We ran r2SCAN meta-GGA on Pt6Cu5 [No. 1] and found that its volume is 14 Å³ per atom.